Simulation summary

harmonic transition-state theory on rev-vdW-DF2 predicts that the splitting of Ti(C2H4)F3* into TiF3* and C2H4* on the Al3Ti(110) surface with aluminum as the outermost layer (remark: this method missed its lab check on barriers) has a log10 of the forward rate constant in s⁻¹ (200 °C) of 4.5, a log10 of the forward rate constant in s⁻¹ (300 °C) of 6.0, a log10 of the forward rate constant in s⁻¹ (400 °C) of 7.1 and a log10 of the backward rate constant in s⁻¹ (300 °C, per site at unit coverages) of 11.8.
harmonic transition-state theory on rev-vdW-DF2 predicts that dissociation of adsorbed SiBr2Cl2 into SiBr2Cl* and Cl* on Si-terminated t-WSi2(112) (tetragonal) (remark: this method missed its lab check on barriers; a lower path, on which other bonds change too, may exist) has a log10 of the forward rate constant in s⁻¹ (200 °C) of 6.8, a log10 of the forward rate constant in s⁻¹ (300 °C) of 8.0, a log10 of the forward rate constant in s⁻¹ (400 °C) of 8.8, a log10 of the backward rate constant in s⁻¹ (300 °C, per site at unit coverages) of -6.1 and a log10 of the reaction probability per collision from the gas (300 °C) of -5.1.
harmonic transition-state theory on RPBE//rev-vdW-DF2 gives I elimination from adsorbed cyclo[CH(SiI)CHCHCHCH] to adsorbed cyclo[CH(Si)CHCHCHCH] plus adsorbed I on the Si-terminated Mo3Si(110) surface a log10 of the forward rate constant in s⁻¹ (200 °C) of 13.0, a log10 of the forward rate constant in s⁻¹ (300 °C) of 13.1, a log10 of the forward rate constant in s⁻¹ (400 °C) of 13.1 and a log10 of the backward rate constant in s⁻¹ (300 °C, per site at unit coverages) of 8.2.
harmonic transition-state theory on optB88-vdW//rev-vdW-DF2 predicts that the reaction CH2CH* → CH2* + CH* on Si-terminated MnP-type RhSi(011) (axes b < a < c) (remark: the same calculation in rev-vdW-DF2 missed its lab check on barriers) has a log10 of the forward rate constant in s⁻¹ (200 °C) of -5.6, a log10 of the forward rate constant in s⁻¹ (300 °C) of -2.6, a log10 of the forward rate constant in s⁻¹ (400 °C) of -0.5 and a log10 of the backward rate constant in s⁻¹ (300 °C, per site at unit coverages) of 7.1.
harmonic transition-state theory on r²SCAN+rVV10//rev-vdW-DF2 gives the reaction Ti(N(CH3)2)N* → TiN* + N(CH3)2* on N/Ti-terminated TiN(100) (remark: the same calculation in rev-vdW-DF2 missed its lab check on barriers) a log10 of the forward rate constant in s⁻¹ (200 °C) of -8.4, a log10 of the forward rate constant in s⁻¹ (300 °C) of -4.7, a log10 of the forward rate constant in s⁻¹ (400 °C) of -2.1 and a log10 of the backward rate constant in s⁻¹ (300 °C, per site at unit coverages) of 6.2.
harmonic transition-state theory on r²SCAN+rVV10//rev-vdW-DF2 predicts that the dissociation step I2* → 2I* on the Si-terminated t-MoSi2(112) surface (remark: the same calculation in rev-vdW-DF2 missed its lab check on barriers; the saddle is mainly another motion than the bond's breaking) has a log10 of the forward rate constant in s⁻¹ (200 °C) of 11.4, a log10 of the forward rate constant in s⁻¹ (300 °C) of 11.5, a log10 of the forward rate constant in s⁻¹ (400 °C) of 11.6, a log10 of the backward rate constant in s⁻¹ (300 °C, per site at unit coverages) of -6.9 and a log10 of the reaction probability per collision from the gas (300 °C) of 0.0.
harmonic transition-state theory on rev-vdW-DF2 predicts that the reaction CH2* → CH* + H* on Mo(111) (remark: this method missed its lab check on barriers) has a log10 of the forward rate constant in s⁻¹ (200 °C) of 11.2, a log10 of the forward rate constant in s⁻¹ (300 °C) of 11.4, a log10 of the forward rate constant in s⁻¹ (400 °C) of 11.6 and a log10 of the backward rate constant in s⁻¹ (300 °C, per site at unit coverages) of 6.3.
harmonic transition-state theory on rev-vdW-DF2 gives the reaction Al(C2H5)(EtCp)* → Al(EtCp)* + C2H5* on Al/Co-terminated CoAl(110) (remark: this method missed its lab check on barriers; the program warned about an electronic state) a log10 of the forward rate constant in s⁻¹ (200 °C) of -1.4, a log10 of the forward rate constant in s⁻¹ (300 °C) of 0.8 and a log10 of the forward rate constant in s⁻¹ (400 °C) of 2.4.
harmonic transition-state theory on rev-vdW-DF2 predicts that the reaction Ru(Me-amd)2* → Ru(Me-amd)* + Me-amd* on Ru(0001) (Me-amd: N,N'-dimethylacetamidinate) (remark: this method missed its lab check on barriers) has a log10 of the forward rate constant in s⁻¹ (200 °C) of 7.9, a log10 of the forward rate constant in s⁻¹ (300 °C) of 9.5, a log10 of the forward rate constant in s⁻¹ (400 °C) of 10.7 and a log10 of the backward rate constant in s⁻¹ (300 °C, per site at unit coverages) of 8.6.
harmonic transition-state theory on RPBE//rev-vdW-DF2 predicts that dissociation of adsorbed NO into N* and O* on Ir(111) at an O precoverage of 9.7 nm⁻² (in-plane cell area 1.03 nm²) (remark: the layer rearranges into a higher form than its reference, and a lower one may exist; the barrier may be too high, as the path starts above the reactants' lowest state; the search may have missed a lower arrangement of the layer) has a log10 of the forward rate constant in s⁻¹ (200 °C) of -14.7, a log10 of the forward rate constant in s⁻¹ (300 °C) of -10.0, a log10 of the forward rate constant in s⁻¹ (400 °C) of -6.8 and a log10 of the backward rate constant in s⁻¹ (300 °C, per site at unit coverages) of 3.1.
harmonic transition-state theory on optB88-vdW//rev-vdW-DF2 predicts that the reaction NH2* + NH* → NH3* + N* on N-terminated ε-TaN(10-11) (remark: the same calculation in rev-vdW-DF2 missed its lab check on barriers) has a log10 of the forward rate constant in s⁻¹ (200 °C, per site at unit coverages) of -1.6, a log10 of the forward rate constant in s⁻¹ (300 °C, per site at unit coverages) of 0.9, a log10 of the forward rate constant in s⁻¹ (400 °C, per site at unit coverages) of 2.7 and a log10 of the backward rate constant in s⁻¹ (300 °C, per site at unit coverages) of 10.7.
harmonic transition-state theory on r²SCAN+rVV10//rev-vdW-DF2 gives the reaction SiHN(CH3)2* → SiN(CH3)2* + H* on Co/Si-terminated CoSi(100) (remark: the same calculation in rev-vdW-DF2 missed its lab check on barriers; the slab's lower magnetic state isn't used) a log10 of the forward rate constant in s⁻¹ (200 °C) of 8.1, a log10 of the forward rate constant in s⁻¹ (300 °C) of 9.1 and a log10 of the forward rate constant in s⁻¹ (400 °C) of 9.8.
harmonic transition-state theory on rev-vdW-DF2 predicts that the reaction CH3C(CH2)CH2* → CH3C(CH)CH2* + H* on Al-terminated RuAl(100) (remark: this method missed its lab check on barriers) has a log10 of the forward rate constant in s⁻¹ (200 °C) of -0.9, a log10 of the forward rate constant in s⁻¹ (300 °C) of 1.6, a log10 of the forward rate constant in s⁻¹ (400 °C) of 3.3 and a log10 of the backward rate constant in s⁻¹ (300 °C, per site at unit coverages) of 6.9.
harmonic transition-state theory on optB88-vdW//rev-vdW-DF2 gives the reaction CH3Br* → CH3* + Br* on Si-terminated TaSi2(10-12) (remark: the same calculation in rev-vdW-DF2 missed its lab check on barriers) a log10 of the forward rate constant in s⁻¹ (200 °C) of 4.6, a log10 of the forward rate constant in s⁻¹ (300 °C) of 6.0, a log10 of the forward rate constant in s⁻¹ (400 °C) of 7.1, a log10 of the backward rate constant in s⁻¹ (300 °C, per site at unit coverages) of -8.3 and a log10 of the reaction probability per collision from the gas (300 °C) of -5.6.
harmonic transition-state theory on RPBE//rev-vdW-DF2 gives the reaction cyclo[CH(SiCl)CHCHCHCH]* → cyclo[CH(Si)CHCHCHCH]* + Cl* on Ni/Si-terminated NiSi(010) (axes b < a < c) a log10 of the forward rate constant in s⁻¹ (200 °C) of 7.0, a log10 of the forward rate constant in s⁻¹ (300 °C) of 8.0 and a log10 of the forward rate constant in s⁻¹ (400 °C) of 8.7.
harmonic transition-state theory on r²SCAN+rVV10//rev-vdW-DF2 predicts that *CCO → *C2 + *O over Pt(111) (remark: the same calculation in rev-vdW-DF2 missed its lab check on barriers) has a log10 of the forward rate constant in s⁻¹ (200 °C) of -27.1, a log10 of the forward rate constant in s⁻¹ (300 °C) of -20.3, a log10 of the forward rate constant in s⁻¹ (400 °C) of -15.5 and a log10 of the backward rate constant in s⁻¹ (300 °C, per site at unit coverages) of -1.9.
harmonic transition-state theory on optB88-vdW//rev-vdW-DF2 predicts that CCHCO(ads) → CHC(ads) + CO(ads) on Ni(111) (remark: the same calculation in rev-vdW-DF2 missed its lab check on barriers) has a log10 of the forward rate constant in s⁻¹ (200 °C) of 8.8, a log10 of the forward rate constant in s⁻¹ (300 °C) of 9.7, a log10 of the forward rate constant in s⁻¹ (400 °C) of 10.3 and a log10 of the backward rate constant in s⁻¹ (300 °C, per site at unit coverages) of 0.2.
harmonic transition-state theory on optB88-vdW//rev-vdW-DF2 predicts that *RhF5 → *RhF4 + *F over Rh(111) (remark: the same calculation in rev-vdW-DF2 missed its lab check on barriers) has a log10 of the forward rate constant in s⁻¹ (200 °C) of 9.2, a log10 of the forward rate constant in s⁻¹ (300 °C) of 10.0, a log10 of the forward rate constant in s⁻¹ (400 °C) of 10.5 and a log10 of the backward rate constant in s⁻¹ (300 °C, per site at unit coverages) of 2.7.
harmonic transition-state theory on optB88-vdW//rev-vdW-DF2 gives *CH3C(O)CHO → *CH3C(CH)O + *O over Cu(111) (remark: the same calculation in rev-vdW-DF2 missed its lab check on barriers) a log10 of the forward rate constant in s⁻¹ (200 °C) of -1.8, a log10 of the forward rate constant in s⁻¹ (300 °C) of 0.8, a log10 of the forward rate constant in s⁻¹ (400 °C) of 2.7, a log10 of the backward rate constant in s⁻¹ (300 °C, per site at unit coverages) of 3.1 and a log10 of the reaction probability per collision from the gas (300 °C) of -8.0.
harmonic transition-state theory on rev-vdW-DF2 gives splitting of chemisorbed SiCl2F2 into adsorbed SiCl2F and a fluorine adatom on Si-terminated CoSi2(111) (remark: this method missed its lab check on barriers) a log10 of the forward rate constant in s⁻¹ (200 °C) of 0.7, a log10 of the forward rate constant in s⁻¹ (300 °C) of 2.7, a log10 of the forward rate constant in s⁻¹ (400 °C) of 4.1, a log10 of the backward rate constant in s⁻¹ (300 °C, per site at unit coverages) of -1.5 and a log10 of the reaction probability per collision from the gas (300 °C) of -11.0.
harmonic transition-state theory on rev-vdW-DF2 gives Ti(C2H5)I3* + H* → TiI3* + C2H6* over the Al-terminated γ-TiAl (110) surface (remark: this method missed its lab check on barriers; a much lower path may exist) a log10 of the forward rate constant in s⁻¹ (200 °C, per site at unit coverages) of -2.1, a log10 of the forward rate constant in s⁻¹ (300 °C, per site at unit coverages) of 0.6, a log10 of the forward rate constant in s⁻¹ (400 °C, per site at unit coverages) of 2.5 and a log10 of the backward rate constant in s⁻¹ (300 °C, per site at unit coverages) of -1.7.
harmonic transition-state theory on r²SCAN+rVV10//rev-vdW-DF2 predicts that the reaction cyclo[CH(SiCl)CHCHCHCH]* → (Cp)* + SiCl* on Ru/Si-terminated CsCl-type RuSi(110) (remark: the same calculation in rev-vdW-DF2 missed its lab check on barriers) has a log10 of the forward rate constant in s⁻¹ (200 °C) of 5.0, a log10 of the forward rate constant in s⁻¹ (300 °C) of 6.4, a log10 of the forward rate constant in s⁻¹ (400 °C) of 7.4 and a log10 of the backward rate constant in s⁻¹ (300 °C, per site at unit coverages) of 10.1.
harmonic transition-state theory on rev-vdW-DF2 predicts that the reaction CHCCHCHC* → CCHCHC* + CH* on Si-terminated C49-TiSi2(021) (axes a < c < b) (remark: this method missed its lab check on barriers; the barrier may be too low, as DFT didn't follow the whole path) has a log10 of the forward rate constant in s⁻¹ (200 °C) of -3.3, a log10 of the forward rate constant in s⁻¹ (300 °C) of -0.4, a log10 of the forward rate constant in s⁻¹ (400 °C) of 1.7 and a log10 of the backward rate constant in s⁻¹ (300 °C, per site at unit coverages) of -2.1.
harmonic transition-state theory on optB88-vdW//rev-vdW-DF2 gives iodine transfer to the surface (Al(CH3)2ClI* → Al(CH3)2Cl* + I*) on θ-CuAl2(001) with Al termination and an initial Cl adatom density of 8.2 nm⁻² (in-plane cell area 1.46 nm²) (remark: the same calculation in rev-vdW-DF2 missed its lab check on clean surfaces' barriers; the surface itself rearranges; the layer rearranges into a higher form than its reference, and a lower one may exist; only an estimate, as no saddle converged) a log10 of the forward rate constant in s⁻¹ (200 °C) of 9.1, a log10 of the forward rate constant in s⁻¹ (300 °C) of 9.8, a log10 of the forward rate constant in s⁻¹ (400 °C) of 10.4 and a log10 of the backward rate constant in s⁻¹ (300 °C, per site at unit coverages) of 9.1.